First-principles data

trigonal Mg2B (11-20) surface in P-3m1, trigonal, t_film = 6.3 Å
functional: rVV10
remark: doubtful: it includes the strain energy of another functional's geometry
surface energy σ: 1.2 J/m²

Au3Cu2In in Cmmm, (010) surface, 19.4 Å film
functional: WC
remark: doubtful: it includes the strain energy of another functional's geometry
surface energy σ: 1.1 J/m²

L21 DyAg2In (110) surface, t_film = 4.9 Å
functional: PBEsol+D3(BJ)+U
remark: doubtful: it includes the strain energy of another functional's geometry
surface energy σ: 0.8 J/m²

rhombohedral Pb2CGe (11-20) surface in R3m, rhombohedral, t_film = 6.1 Å
functional: DFT (PBEsol)
surface energy σ: -0.1 J/m²

Hf5Zn3 in P4/mmm, (110) surface, 11.3 Å film
functional: N12
remark: doubtful: it includes the strain energy of another functional's geometry
surface energy σ: 2.1 J/m²

tetragonal Zr2Sb (100) surface in I4/mmm, tetragonal, t_film = 4.1 Å
functional: r2SCAN+SOC
remark: doubtful: it includes the strain energy of another functional's geometry
surface energy σ: 1.6 J/m²

rhombohedral InAl4P3Sb2 (11-20) surface in R3m, rhombohedral, t_film = 6.2 Å
functional: SOGGA
remark: doubtful: it includes the strain energy of another functional's geometry
surface energy σ: 0.7 J/m²

barite (BaSO4), (001) facet, t_film = 3.6 Å
functional: hybrid DFT (HSE06)
surface energy σ: 0.4 J/m²

tetragonal La2ScGe2 (100) surface in P4/mbm, tetragonal, t_film = 14.9 Å
functional: hybrid DFT (HSE06)
remark: doubtful: it includes the strain energy of another functional's geometry
surface energy σ: 1.3 J/m²

V7Co6 in R-3m, (10-11) surface, 11.9 Å film
functional: MEAM (force field)
surface energy σ: 2.5 J/m²

monoclinic InGa3Al2As6 (100) surface in C2, monoclinic, t_film = 18.2 Å
functional: DFT (r2SCAN)
surface energy σ: 0.8 J/m²

rhombohedral CuGePS (11-20) surface in R3m, rhombohedral, t_film = 7.5 Å
functional: hybrid DFT (HSE06)
remark: doubtful: it includes the strain energy of another functional's geometry
surface energy σ: 0.6 J/m²

SrGeF in R-3m, (11-20) surface, 6.1 Å film
functional: PET-MAD-S 1.6 (machine-learned potential)
surface energy σ: 0.7 J/m²

trigonal In4PAsSb2 (11-20) surface in P3m1, trigonal, t_film = 4.4 Å
functional: r2SCAN+rVV10
remark: doubtful: it includes the strain energy of another functional's geometry
surface energy σ: 0.5 J/m²

HfTaC2 in P4/nmm, (001) surface, 9.0 Å film
functional: DFT (r2SCAN)
surface energy σ: 1.8 J/m²

tetragonal Hf4AlP (101) surface in P4/mcc, tetragonal, t_film = 8.2 Å
functional: r2SCAN+SOC
remark: doubtful: it includes the strain energy of another functional's geometry
surface energy σ: 2.1 J/m²